RhInSn in Ima2 by optB88-vdW (remark: doubtful: it includes the strain energy of another functional's geometry) → energy relative to the composition-weighted average of RhSn$_{2}$ and RhIn$_{2}$ in their I4/mcm forms -1.202 meV/atom